Calculated properties

[LDA] Ta3TiW2C3 (P3m1) (remark: doubtful: it includes the strain energy of another functional's geometry): formation energy = -0.49 eV per atom
[TASK] Lu3FeO6 (Cmc21): largest spin moment on one atom = 4.065 μB
[mTASK] cubic TiTcPtAl (F-43m, cubic): hole mass (harmonic mean over directions) = 0.162 m_e
[PET-OMat-S (machine-learned potential)] rhombohedral Pb4CdSe3Te2 (R-3m, rhombohedral) (remark: without LO-TO splitting): highest zone-center phonon = 151 cm⁻¹
[PBEsol] hexagonal YNi2Sb (P63/mmc, hexagonal): formation energy = -0.63 eV per atom
[SCAN] hexagonal YAuO2 (P63/mmc, hexagonal), under uniaxial strain of -1.5% in the [11-20] direction: theoretical smallest direct gap = 2.833 eV
[r²SCAN] monoclinic H2V2O5 (C2/m, monoclinic), (001) in-plane biaxial strain of +2.4%: longest distance from O to its first shell of neighbours = 1.788 Å, strain normal to the (001) plane = 0.762 %
[AM05] cubic MoPt3 (Pm-3m, cubic), (001) in-plane biaxial strain of +1.5%: theoretical band gap = 0.00 eV
[SCAN+rVV10] rhombohedral BaCa2Al2Ga2 (R-3m, rhombohedral) (remark: doubtful: it includes the strain energy of another functional's geometry): formation energy = -0.37 eV per atom
[PBEsol] rhombohedral Li3NbS3Se (R3m, rhombohedral) (remark: doubtful): hole mass (harmonic mean over directions) = 2.024 m_e
[r²SCAN+rVV10] Sr2CoGe (R3m), -2% uniaxial strain along [0001] (remark: doubtful): mean Fermi velocity = 2.912 10⁵ m/s
[PET-OMat-S (machine-learned potential)] La3Ru2Ga3 (C2/m): volume = 23.7 Å³ per atom
[r²SCAN] hexagonal Sc6RuTe2 (P-62m, hexagonal): density of states within about 0.2 eV of the Fermi level = 0.946 states/eV per atom
[HSE06] orthorhombic MgLaYO4 (Aem2, orthorhombic), in the MgLaScO4 lattice: theoretical band gap = 5.53 eV
[r²SCAN] rhombohedral Cd2Zn3S2Te3 (R3m, rhombohedral), (0001) in-plane biaxial strain of -1%: energy relative to the unstrained cell = 1.903 meV/atom, mean in-plane stress, positive in tension = -1.000 GPa
[TM] orthorhombic BaMg6Ag2Au2 (Amm2, orthorhombic) (remark: doubtful: it includes the strain energy of another functional's geometry): formation energy = -0.27 eV per atom